r²SCAN+rVV10 gives CO adsorbate on Cl-modified α-cristobalite SiO2(101) (Cl: 4.9 nm⁻²) (molecular adsorbate, areal density 0.61 nm⁻²) a smallest interatomic distance between non-bonded adsorbate C and surface Cl atoms of 3.37 Å and a largest adsorption-induced change in C-O bond length of 0.000 Å.